DFT results

r2SCAN run on monoclinic Al2PdSr2 [C2/c, No. 15] finished: CIELAB lightness L* = 80, CIELAB a* (+ red, − green) = -3, CIE 1976 b* coordinate = 8, CIELAB chroma C* = 8
r2SCAN run on tetragonal Ga2Ta2Hf [P4/mbm, No. 127] finished: reflectivity (450 nm) = 44 %, reflectivity (550 nm) = 43 %, reflectivity (633 nm) = 46 %, reflectivity (650 nm) = 46 %
r2SCAN run on hexagonal NbNaO2 [P6_3/mmc, No. 194] finished: m* of holes parallel to the (001) plane = 0.59 m0, m_h* along c = 1.4 m0
r2SCAN+rVV10 run on eriochalcite (CuCl2·2H2O) finished: net magnetization = 0.0 Bohr magnetons per atom
r2SCAN run on tetragonal ZnAuRhTa [P4mm, No. 99] finished: 3d orbital population per Zn atom (occupied states) = 10, band center ε_3d − E_F of occupied Zn states = -7.47 eV
r2SCAN run on Ba2Zn4GeSi3 [P-4m2] finished: interband imaginary permittivity ε″ at 3 eV = 20, interband imaginary permittivity ε″ at 5 eV = 7.7
r2SCAN run on tetragonal In15Mg4Sr [P4/mmm, No. 123] finished: electric field gradient (EFG) V_zz at strontium nuclei = 2.00 ×10²¹ V/m², η_Q(Sr) = 0.00, Sr NQCC (absolute value) = 14.8 MHz, highest ν_NQR(Sr) = 2.46 MHz
r2SCAN run on orthorhombic Ir2RuBa4O10 [Cmc2_1, No. 36] finished: electron effective mass for density of states calculations = 9.0 m0, N_C (300 K) = 6.7e+20 per cm³, E(next same-spin CB) − E(lowest CB) = 0.00 eV, spin splitting between the conduction band edges = 0.22 eV, m_h = 3.5 m0, hole density-of-states effective mass = 5.6 m0
r2SCAN run on tetragonal GaIr6Fe [P4/mmm, No. 123] finished: unscreened Drude plasma frequency ħω_p = 5.08 eV, unscreened plasma energy (minimum over polarisation directions) = 4.71 eV, Q_LSP (−ε′/ε″) at 633 nm = 0.33, fraction of incident sunlight absorbed by an opaque specimen = 28 %, visible light transmittance of a 10 nm film = 10 %, hyperbolic bandwidth = 0.00 eV
r2SCAN+rVV10 run on Sc2SeI2 [R-3m] finished: cell volume per atom = 28 Å3/atom
r2SCAN run on tetragonal Ga2RhNi [P4/mmm, No. 123] finished: intraband plasma frequency = 5.05 eV, root mean square (RMS) electron velocity on the Fermi surface = 5.09 ×10⁵ m/s, product of electrical resistivity ρ and carrier mean free path λ = 11.6 ×10⁻¹⁶ Ω m², ω_p,min = 4.47 eV, maximum Drude plasma frequency = 5.32 eV, ρ × λ (best axis) = 10.9 ×10⁻¹⁶ Ω m²
r2SCAN run on NiIrGaAl [P4mm] finished: real part of the dielectric function at 633 nm = -3.4, ε″(633 nm) = 10
r2SCAN+rVV10 run on monoclinic PtSeO3 [C2/m, No. 12] finished: cell volume per atom = 15 Å3/atom
r2SCAN run on YMgAg [Pnma] finished: density of electronic states at ε_F = 0.61 per eV per atom
r2SCAN run on tetragonal CZTS [P-42c, No. 112] finished: electric field gradient (EFG) V_zz at zinc nuclei = -0.16 ×10²¹ V/m², η_Q(Zn) = 0.00, Zn NQCC (absolute value) = 0.472 MHz, highest ν_NQR(Zn) = 0.142 MHz, electric field gradient (EFG) V_zz at tin nuclei = 1.56 ×10²¹ V/m², η_Q(Sn) = 0.14
r2SCAN run on BaCuCr2O8 [P-1] finished: ΔE_hull = 36 meV/atom, crystal binding energy relative to isolated atoms = 4.95 eV/atom, crystal density = 4.50 g/cm3